First-principles data

| Crystal | Space group | Theory | Remark | Electron band mass [mₑ] |
|---|---|---|---|---|
| NbTaO2Br4I2 | #8 | rVV10 | doubtful | 3.72 |
| BaMg3O4 | Cmmm | rev-vdW-DF2 | - | 0.30 |
| Fr2SbIBr4 | #107 | GGA-PBEsol | doubtful | 1.38 |
| Ag2SrBaSe3 | #8 | r²SCAN+D3(BJ)-ATM | - | 0.20 |